DFT results

Task: estimate the r²SCAN+rVV10 result for the reaction SiH2Cl2 → SiH2Cl* + Cl* (dissociative adsorption) on bare Si(100)-p(2×2) with buckled dimers (in-plane supercell area of 1.18 nm²).
Answer: length of the new Si-Si bond in the product 2.33 Å and new Cl-Si bond length in the product 2.08 Å